Simulation summary

[r2SCAN+rVV10] amorphous SiO2 with 4.1 F per nm², etch step (*O)3SiF + FNO(g) → (*O)2SiF2 + *ONO (FNO breaking the Si-O back bond), at the Si that starts bonded to F at 1.56, O at 1.61, O at 1.62 and O at 1.64 Å, whose 1.64 Å bond breaks, 1.45 nm² cell (remark: one patch of a glass that a learned potential made; one site of one small amorphous model; the surface is metastable, as it has a lower form): change in surface-normal dipole per cell at the TS vs. the pre-reaction surface (outward positive) = -0.25 e Å, change in the slab's outward dipole per simulation cell from the unreacted surface to the products before desorption = -0.02 e Å
[ωB97X-D3(BJ)] transition state of the gas-phase silylation Rh(acac)(cod) + SiH2Cl2 → Rh(SiHCl2)(cod) + Hacac, singlet path, step 2 of 2; Hacac: acetylacetone (enol), acac: acetylacetonate, cod: 1,5-cyclooctadiene: modulus of the imaginary frequency ω‡ = 116 cm⁻¹, bond length d_Rh–H of the additional bond between the two reacting species = 1.51 Å, Mayer bond order for the additional inter-reactant Rh-H bond = 0.77, Hirshfeld group charge Q of the atoms originating from the first reactant = 0.16 e
[r2SCAN+rVV10] Pb on N's site in free-standing monolayer h-BN (remark: depends on the cell's size; a lower bound, as the guest's own compounds aren't counted; not checked against measurements): neutral dopant formation energy in B-rich conditions with fcc Pb as the dopant reference = 6.19 eV, neutral dopant formation energy in N-rich conditions with fcc Pb as the dopant reference = 8.87 eV
[ωB97M-V//r2SCAN+rVV10] InP (110) surface, no adsorbates, etch step CH3F(g) → CH3 (on 1 P) + F (on 1 In) (CH3F breaking its C-F bond), 1.47 nm² supercell (remark: not checked against measurements): intrinsic activation energy (relative to the adsorbed reactant) = 0.89 eV, transition-state energy vs. reactants at infinite separation = 0.38 eV, activation barrier in the reverse direction = 1.96 eV
[r2SCAN on HSE06 geometries] 4H-SiC (P63mc), Be on Si's site next to Mg on Si's site, 4H polytype, charge -1, spin 1/2, on the hexagonal site of Si and the hexagonal site of Si, about C1 symmetry, nucleus: Si with 4 C at 1.84 to 1.91 Å, 1.87 Å from the atom with the most spin (remark: may be spin-contaminated; the isotropic part lacks core polarization): ²⁹Si a_iso = 28.2 MHz, axial component b of the ²⁹Si hyperfine tensor (A∥ = a + 2b) = -2.10 MHz
[LC-ωPBE-D3(BJ)/SMD//B3LYP-D4 with no outer waters and a literature proton hydration energy] [Cu(C6H5O3)(H2O)4]⁺ + e⁻ ⇌ [Cu(C6H5O3)(H2O)] + 3 H2O couple in water, ligand, in any protonation state: maltolate (remark: the same calculation in ωB97M-V/SMD missed its lab check; the method's mean absolute error on like measurements is 0.44 V): standard redox potential (vs. SHE) = 0.37 V
[PBEsol] Mn_Si at the Σ9 (221)[1-10] STGB in fluorite-type CoSi2, 2.36 solutes per nm² of boundary: Mn solute magnetic moment = 1.70 Bohr magnetons
[r2SCAN + transition-state theory] interstitial H in amorphous InGaZnO4 of low density (5.53 g/cm³), 168-atom sample no. 6 (remark: a learned potential made the glass; the activation energy is too high, to judge by measurements): common logarithm of the defect's diffusion coefficient in cm² s⁻¹, charge state +1, 100 °C = -19.3, common logarithm of the defect's diffusion coefficient in cm² s⁻¹, charge state +1, 200 °C = -15.8, common logarithm of the defect's diffusion coefficient in cm² s⁻¹, charge state +1, 300 °C = -13.5, common logarithm of the defect's diffusion coefficient in cm² s⁻¹, charge state +1, 400 °C = -11.9
[r2SCAN+rVV10] a free-standing (-201) film of 4 cation layers cut from β (C2/m) Ga2O3, indexed on a 12.2 × 3.0 × 5.8 Å cell, bare (remark: not checked against measurements): surface energy γ (mean of both faces) = 1.31 J/m^2
[HSE06 on r2SCAN geometries] amorphous In-Ga oxide (In:Ga = 1:1), O atom (bonded to 2 In and 1 Ga; 3.58 Å from the defect) at an O vacancy (charge +2; the missing O was bonded to 2 In and 1 Ga; nearest metals In at 2.1 Å, In at 2.7 Å, Ga at 3.0 Å, Ga at 3.0 Å and Ga at 3.2 Å) (remark: such values missed their lab check; a learned potential made the glass; includes a lasting rearrangement of the glass): C_Q(¹⁷O) = 5.98 MHz
[ωB97M-V//ωB97X-D3(BJ)] gas-phase dissociative ionization e⁻ + Sb(NMe2)2 → Sb(NMe2) + NMe2⁺ (rearranged) + 2 e⁻ (remark: not checked against measurements; a ground state's spin is unsure): thermochemical threshold at 0 K = 7.83 eV
[PBE0-D3(BJ) on r2SCAN+rVV10 geometries] non-crystalline TiO2, one H2O molecule, at one cell's bottleneck, in a ring of 7 Ti and 7 O atoms, centred 1.6 Å from the nearest atom of the undisturbed glass, closest contact H to O 1.48 Å (remark: not checked against measurements; a learned potential made the glass; bonds of the glass change; for the intact gas, which may also react with the glass; a lower path may be missing): energy barrier for permeation from the gas phase to the highest saddle point on the most favourable path through the glass = 1.51 eV, activation energy for diffusion, from the most stable site to the top of the easiest path through the glass = 2.12 eV
[TASK on r2SCAN+rVV10 geometries] a shorted capacitor of polar (Pca21) HfO2 (111) between Ru(0001) electrodes, 6 cation planes thick, hcp Ru strained to fit the film, abrupt single-domain model, polarization counted from cubic fluorite, with 1/2 N added for each outermost cation at its top interface (remark: not checked against measurements): Δ[(φn,top + φn,bottom)/2] between polarization states (up − down) = -0.08 eV
[HSE06] hexagonal lanthanum oxide (P-3m1), Cu dopant on a La site, charge +1, spin 1/2, about C1 symmetry, nucleus: O with 5 La at 2.68 to 2.81 Å and 2 O at 2.92 to 2.98 Å, with the most spin (remark: a lower, rearranged state exists): ¹⁷O Fermi contact term = -39.9 MHz, electron–nuclear dipolar coupling constant T for ¹⁷O (A∥ = A_iso + 2T) = -127 MHz, ¹⁷O quadrupole coupling constant = -16.0 MHz, quadrupole asymmetry parameter = 0.02, site spin magnetisation (Voronoi-cell integration) = 0.897 electrons, local s-channel spin population (PAW-sphere projection) = 0.012 electrons
[r2SCAN] Cl-doped amorphous Ga-Zn-O (one Cl_O, Ga:Zn = 1:1), in place of an O atom that had two Ga neighbors at 1.83 and 1.84 Å and one Zn neighbor at 1.98 Å (remark: a learned potential made the glass; not checked against measurements; one site in one model; includes a lasting rearrangement of the glass): Fermi level, counted upwards from the conduction band minimum, at which the ion takes two electrons and parts into a neutral O vacancy and a distant ion (charge +1) = 0.25 eV
[PBE0-D3(BJ) on a saddle from the learned potential OrbMol-v2] the gas-phase ligand exchange WOF4 + TiCl4 → WOClF3 + TiCl3F (remark: not checked against measurements; DFT didn't confirm this saddle): ΔEel(separated reactants → TS) for step 2 of 2 on the singlet potential energy surface = -15.4 kJ/mol
[PBE0-D3(BJ) on r2SCAN+rVV10 geometries] boron-doped amorphous silica (4 B per 15 Si, Si30B8O72 supercell), reaction Si-O + NH3 → Si-NH2 + H-O of one molecule with one Si-O bond, lowest identified by screening such bonds (remark: the same calculation in r2SCAN+rVV10 missed its lab check on reaction energies; the glass is a bond-switching model): overall reaction energy from the free gas molecule and guest-free glass to the product (negative if downhill) = -0.35 eV
[RPBE] Al diffusion along the Σ11 [1-10] symmetric tilt boundary with a (113) boundary plane in fcc Rh (remark: the same calculation in r2SCAN missed its lab check): diffusion activation energy along [1-10], including any defect formation = 2.19 eV, diffusion activation energy along [33-2], including any defect formation = 2.87 eV, change in diffusion activation energy from bulk to boundary (direction of lowest activation energy) = -1.02 eV, activation enthalpy of s·δ·Dgb relative to volume diffusion, lowest-energy direction = -1.12 eV
[B2GP-PLYP-D3(BJ)//ωB97X-D3(BJ)] the gas-phase dissociative ionization e⁻ + Zr(NMe2)3(SMe) → Zr(NMe2)3⁺ + SMe + 2 e⁻ (remark: not checked against measurements): thermochemical threshold at 0 K = 9.02 eV
[HSE06 on r2SCAN geometries] 2H-CdSe (P6₃mc) doped with I at 6.25% of the Se sites (1.1×10²¹ I per cm³), periodically repeated neutral impurity, at the pure host's r2SCAN+rVV10 lattice constants, SOC not included (remark: not checked against measurements): Fermi level position above the CBM (pristine host, same electron density, compensating jellium) = 1.591 eV
[r2SCAN molecular dynamics] (110)-oriented Si slab with one Si-H bond per top atom, to which 1.6 HCl per nm² is then added, recoil ejection of Cl from the surface, kick along the outward normal to the Cl atom, which has 1 Cl-Si bond to the surface and is outermost, 1.25 nm² cell at 0 K, one trajectory after a recoil of 4.276 eV, the departing fragment being the kicked atoms with any ligands that hung on them, less any that have broken away: kinetic energy of the leaving fragment in the normal direction, t = 221.21 fs = 0.17 eV
[transition-state theory on RPBE//r2SCAN+rVV10] OH-covered bixbyite In2O3(111), bridging OH site density 3.4 per nm², reaction O-SnMe(NMe2)2* + H2O → O-SnMe(NMe2)(OH)* + HNMe2 (co-reactant's ligand exchange; following O-H* + SnMe(NMe2)3 → O-SnMe(NMe2)2* + HNMe2; the grafted Sn is bonded to one O of the surface), 1.78 nm² supercell (remark: r2SCAN+rVV10 missed its lab check on barriers; the barrier may be largely the molecule's release from another site): log rate (base 10, s⁻¹ per free site) with the gas at 1 Torr as the initial state, at 100 °C = -3.8, log rate (base 10, s⁻¹ per free site) with the gas at 1 Torr as the initial state, at 200 °C = -2.7, log rate (base 10, s⁻¹ per free site) with the gas at 1 Torr as the initial state, at 300 °C = -2.0, log rate (base 10, s⁻¹ per free site) with the gas at 1 Torr as the initial state, at 400 °C = -1.5, log10 of the rate coefficient in s⁻¹ for crossing the barrier out of the adsorbed state at 100 °C = 5.6
[RPBE//rev-vdW-DF2] Al(C2H5)3* → Al(C2H5)2* + C2H5* on Al-terminated Al3Ti(110) with 2.9 CH3CH(CH3)O nm⁻² preadsorbed, supercell area of 1.4 nm² (remark: the layer rearranges into a lower form than its reference; any barrier to entering the layer is left out): apparent activation energy relative to the gas-phase reactant = 1.51 eV
[r2SCAN on HSE06 geometries] monoclinic zirconia, F-La pair (F_O–La_Zr), charge +1, spin 1/2, on the O site with 3 Zr at a mean 2.09 Å, about C1 symmetry, nucleus: Zr with 7 O at 2.02 to 2.37 Å, 2.12 Å from the atom with the most spin (remark: a lower, rearranged state exists; the isotropic part lacks core polarization; in a test radical the isotropic part was over 25% off the all-electron value): b(⁹¹Zr) (axial hf coupling, A∥ = a + 2b) = -1.32 MHz